* Cu_6 on clean Si(100)-p(2×2) with buckled dimers, lowest-energy isomer identified, without surface reaction: r²SCAN+rVV10 (remark: this method missed its lab check; may include a change of the surface itself; an atom lies within the surface; includes the cost of raising sunken adatoms to the surface; the intact adatom is only metastable) binding energy per atom against isolated adatoms (positive if bound) 0.16 eV
* Ru_3 on a bare (110)-oriented rutile TiO2 substrate, lowest-energy isomer identified, without surface reaction: rev-vdW-DF2 (remark: the same calculation in r2SCAN+rVV10 missed its lab check; the intact adatom is only metastable; depends on the slab's thickness) binding energy per atom against isolated adatoms (positive if bound) 1.12 eV, energy to detach one atom as an isolated adatom 1.43 eV